Computed values

r2SCAN meta-GGA predicts that Rh$_{2}$Ta$_{9}$S$_{6}$ (No. 189) has a formation enthalpy of -0.83 eV atom⁻¹.
r2SCAN+rVV10 gives ordered Cd$_{0.25}$Zn$_{0.75}$Se (No. 38) an electron mass parallel to the a-axis of 0.12 m₀, an electron effective mass along the b axis of 0.13 m₀ and an electron effective mass along c of 0.13 m₀.
r2SCAN+rVV10 gives C$_{8}$H$_{12}$CuN$_{6}$O$_{6}$ (No. 2) a net magnetic moment μ of 0.03 μ_B/atom.
r2SCAN meta-GGA predicts that CdCr$_{2}$Se$_{4}$ spinel has a Cd-site V$_{zz}$ of 0.00 ×10²¹ V/m², a Cr-site V$_{zz}$ of -1.11 ×10²¹ V/m², an asymmetry parameter of the electric field gradient at Cr of 0.00, a Cr quadrupolar coupling magnitude of 4.02 MHz, a maximum chromium nuclear quadrupole resonance (NQR) frequency of 2.01 MHz and a Se-site V$_{zz}$ of 5.60 ×10²¹ V/m².
r2SCAN meta-GGA predicts that V$_{6}$WAl$_{2}$ (No. 162) has an Al-site V$_{zz}$ of 1.37 ×10²¹ V/m², an asymmetry parameter of the electric field gradient at Al of 0.00, an Al quadrupolar coupling magnitude of 4.86 MHz and a maximum aluminum nuclear quadrupole resonance (NQR) frequency of 1.46 MHz.
r2SCAN meta-GGA gives Y2Si4CN6 (P21/c) an average Bader volume of Y of 13.4 Å^3, an average Bader volume of Si of 3.5 Å^3, an average Bader volume of C of 17.2 Å^3 and an average Bader volume of N of 15.7 Å^3.
r2SCAN meta-GGA gives ScHfZr$_{2}$O (No. 123) an O 2p electron count per atom (filled states) of 4.9 and an O 2p-band center vs. E$_{F}$ (occupied states) of -6.59 eV.
HSE06 hybrid DFT predicts that RbK₂PdF₆ (P2₁/c) has a calculated bandgap of 2.81 eV.
r2SCAN+rVV10 gives Ba$_{6}$Bi$_{2}$P (No. 14) a cell volume per atom of 46.1 A^3/atom.
HSE06 hybrid DFT predicts that Tl$_{2}$Ni$_{3}$F$_{8}$ (No. 12) has a calculated bandgap of 4.71 eV.
r2SCAN meta-GGA gives YPd2Ga3 (Cmcm) a real part of the dielectric constant at a wavelength of 633 nm of -3.7 and an imaginary part of the dielectric function at 633 nm of 17.
r2SCAN meta-GGA gives CrPd$_{6}$Te$_{2}$ (No. 107) a cell volume per atom of 18.4 A^3/atom.
r2SCAN+rVV10 gives La$_{5}$Al$_{4}$Br$_{4}$ (No. 140) an unscreened intraband plasma energy of 1.73 eV, a lowest bare plasma energy over all polarisations of 1.49 eV, a lowest plasmon energy of 11.21 eV, a total solar absorptance of an opaque surface of 53 %, a VLT (10 nm film) of 33 % and a bandwidth of hyperbolic dispersion of 0.00 eV.
r2SCAN+U+rVV10 gives Cs$_{3}$Mn$_{2}$InCl$_{9}$ (No. 164) a net magnetic moment μ of 0.00 μ_B/atom.
r2SCAN+U gives NaUIBr$_{4}$ (No. 12) a formation enthalpy of -1.54 eV atom⁻¹.
r2SCAN+SOC predicts that KTlSn$_{2}$Br$_{6}$ (No. 146) has a magnitude of the valence-band spin splitting of 30 meV, a valence-band spin-splitting coefficient α of 0.42 eV Å, a conduction-band spin splitting Δ$_{c}$ of 130 meV and a spin-splitting parameter α of the conduction band of 0.84 eV Å.
r2SCAN+rVV10 gives La$_{6}$AsSe$_{3}$S$_{2}$ (No. 12) a wavelength of the reflectance dip of 590 nm and a dip reflectance of 11 %.
r2SCAN meta-GGA predicts that LaYMn2Si2 (P4mm) has a logarithmic volume derivative of the magnetic moment of 0.53 and a bulk modulus of 73.1 GPa.
r2SCAN+rVV10 predicts that Rb$_{3}$Ac$_{3}$NpS$_{8}$ (No. 166) has a calculated minimum direct energy gap of 1.55 eV and a calculated E$_{g}$ (with SOC) of 1.21 eV.
r2SCAN meta-GGA gives KNa$_{5}$H$_{6}$ (No. 12) an effective mass of holes at 16° to the c-axis of 2.1 m₀, a m* of holes at 16° from the normal to (100) of 2.8 m₀ and an effective mass of holes in the b direction of 3.5 m₀.
r2SCAN+rVV10 gives Rb$_{2}$TcI$_{4}$Br$_{2}$ (No. 12) an energy separation to the next valence band of the same spin of 0.27 eV.
r2SCAN meta-GGA gives La$_{3}$Pt$_{8}$Cu (No. 160) a DOS(E$_{F}$) of 0.56 per eV per atom.
r2SCAN+rVV10 gives FrIBr$_{2}$ (No. 166) an E above hull of 0.0 meV atom⁻¹, a ρ of 5.35 g/cm^3 and a ΔE$_{f}$ with SOC of -1.107 eV atom⁻¹.
r2SCAN meta-GGA predicts that LaIrIn$_{3}$ (No. 62) has a first-neighbor distance r(Ir–In) of 2.66 Å and a first-neighbor distance r(La–Ir) of 3.25 Å.
HSE06 hybrid DFT gives Zn$_{3}$PCl$_{3}$ (No. 6) a calculated minimum direct energy gap of 2.74 eV and a calculated E$_{g}$ (with SOC) of 2.74 eV.
r2SCAN meta-GGA predicts that WNi$_{6}$Rh (No. 139) has a W 5d electron count per atom (filled states) of 4.9, a W 5d-band center vs. E$_{F}$ (occupied states) of -3.90 eV, a Ni 3d electron count per atom (filled states) of 8.8, a Ni 3d-band center vs. E$_{F}$ (occupied states) of -2.11 eV, a Rh 4d electron count per atom (filled states) of 8.3 and a Rh 4d-band center vs. E$_{F}$ (occupied states) of -3.86 eV.
r2SCAN meta-GGA gives HfZrC (No. 12) a G-modulus of 61.1 GPa, a tensile modulus of 159 GPa, a Poisson's ratio (μ) of 0.30, a ρ of 9.27 g/cm^3, a bulk modulus of 130 GPa and a universal anisotropy of 3.3.
r2SCAN meta-GGA gives Ca$_{3}$Ag$_{4}$Si$_{2}$ (No. 12) a R at λ = 450 nm of 56 %, a R at λ = 550 nm of 62 %, a R at λ = 633 nm of 58 % and a R at λ = 650 nm of 57 %.
r2SCAN+rVV10 predicts that C$_{6}$H$_{16}$Cl$_{2}$GeP$_{2}$ (No. 15) has a Cl-site V$_{zz}$ of 9.46 ×10²¹ V/m², an asymmetry parameter of the electric field gradient at Cl of 0.02, a Cl quadrupolar coupling magnitude of 18.7 MHz and a maximum chlorine nuclear quadrupole resonance (NQR) frequency of 9.34 MHz.
r2SCAN meta-GGA predicts that Ta12V (R-3m) has a real part of the dielectric constant at a wavelength of 633 nm of 1.6 and an imaginary part of the dielectric function at 633 nm of 34.
r2SCAN+rVV10 shifted to the HSE06 gap gives TaTcS$_{4}$ (No. 6) a calculated absorption onset relative to the band gap of 0.90 eV, an absorption threshold for vertical transitions at α = 10 μm⁻¹ of 1.97 eV and an ideal solar cell efficiency for a 0.5 μm thick absorber with direct absorption only of 10.9 %.
r2SCAN meta-GGA predicts that PrPd₂Al (Pnma) has a G-modulus of 31.8 GPa, a tensile modulus of 86.4 GPa, a Poisson's ratio (μ) of 0.36, a ρ of 8.07 g/cm^3, a bulk modulus of 99.3 GPa and a universal anisotropy of 0.54.